DFT results

- InGaZnO4 (P2/m), Ir on Ga's site, Ga and Zn ordered in rows, charge +3, spin 1/2, about Cs symmetry, nucleus: In with 6 O at 2.15 to 2.33 Å, 3.73 Å from the atom with the most spin: r²SCAN on HSE06 geometries (remark: the isotropic part lacks core polarization) isotropic hyperfine coupling constant a_iso for ¹¹⁵In -10.5 MHz, axial component of the ¹¹⁵In hyperfine tensor, (A∥ − a_iso)/2 -0.19 MHz
- amorphous SiO2 with 4.1 OH per nm², inhibitor layer of (dimethylamino)dimethyl(octyl)silane (bound by SiMe2(nOct)(NMe2) + H* → SiC10H23* + C2H7N), 1.45 nm² cell, 0.7 molecules per nm²: r²SCAN+rVV10 (remark: one patch of a glass that a learned potential made; the slab has a lower form) mean Si-O bond length to the surface 1.67 Å, average total Bader charge of the largest chemisorbed fragment of a molecule 0.90 e, μ_cell(inhibited) − μ_cell(uninhibited), positive for the positive end outward 0.10 e Å
- amorphous HfO2 (6.7 F nm⁻²), etch step *HfF4 + *O + HF(g) + HF(g) → *HfF4-F + *O-H + HF(g) (HF splitting its H-F bond over HfF4 and O, with a second HF as the proton's relay), at a site where one Hf atom starts bonded to O at 1.96, O at 2.03, O at 2.03, F at 2.16, F at 2.18, F at 2.25, F at 2.43 Å, 1.19 nm² cell: RPBE//r²SCAN+rVV10 (remark: not checked against measurements; one patch of a glass that a learned potential made; one site of one small amorphous model; the surface is metastable, as it has a lower form) E_ads of both molecules together before reaction (negative if bound) -0.61 eV
- diamond cubic Si (Fd-3m), Au on Si's site next to interstitial H, net spin 2 μB at charge 0 and 1 μB at charge -1: DD-r²SCAN (remark: the spin is unsure; such values missed their lab check) relaxation energy in charge state 0, from the equilibrium geometry of charge state -1 0.18 eV, relaxation energy in charge state -1, from the equilibrium geometry of charge state 0 0.16 eV